Computed values

Q: What does r²SCAN give for KBaNb4WO9 (P4mm)?
A: The V/N is 13 A^3/atom.

Q: What does r2SCAN+rVV10 give for TlLiO2 (I4_1/amd)?
A: The mass per unit volume is 8.59 g cm⁻³, the energy relative to competing phases is 33 meV per atom and the atomisation energy per atom is 3.71 eV atom⁻¹.

Task: estimate the HSE06 result for orthorhombic TiGd2O5.
Answer: calculated direct band gap 5.32 eV, mass per unit volume 6.61 g cm⁻³ and energy relative to competing phases -42 meV per atom

Q: What does r2SCAN+rVV10 give for MgAg2GeSe4 (P-42m)?
A: The bulk modulus is 55 GPa.